Computed values

## LaMgPd [P-62m]
r²SCAN results
intrinsic resistivity at 300 K: 65.5 uOhm cm

## rubidium hexachloroplatinate [Fm-3m, cubic]
G0W0 with spin-orbit coupling results
calculated band gap: 4.14 eV

## Sn5Sb4Te3 [P3m1, trigonal], wavelength: 633, thickness: 10
r2SCAN, for the best-conducting or the mean polarisation results
remark: above a zero of ε1 at 0.71 eV that is too damped to count
lowest plasmon energy ħω_p (highest-conductivity or averaged polarization): 15.76 eV

## CaSnO3 [Cmcm]
r²SCAN results
formation energy: -2.47 eV atom⁻¹